DFT results

According to vdW-DF-cx, A15 Zr3Au (space group Pm-3n) has a N(E) within ~0.2 eV of E_F of 1.033 states/eV per atom.
At the revPBE level, a two-dimensional structure of Se₄SnTi (remark: doubtful) shows a N(E) within ~0.2 eV of E_F of 0.207 states/eV per atom.
According to DFT-LDA, trigonal GaInNSb (space group P3m1, #156) (at 1.5 GPa) has a N(E) within ~0.2 eV of E_F of 0.192 states/eV per atom and a mean Fermi velocity ⟨v_F⟩ of 4.091 10⁵ m/s.
According to DFT (PBE), hexagonal GePd₂ (space group P6₃/mmc, #194) (at 5 GPa) has a N(E) within ~0.2 eV of E_F of 0.524 states/eV per atom.